DFT results

Calculations on P63/mmc MgMoN2(0001) on I4/mmm Sr4As2O(001) with r2SCAN+rVV10 yield a work of separation W_sep of 1.77 J/m2, a shortest film–substrate distance of 2.46 Å and an interface dipole potential of 1.01 eV.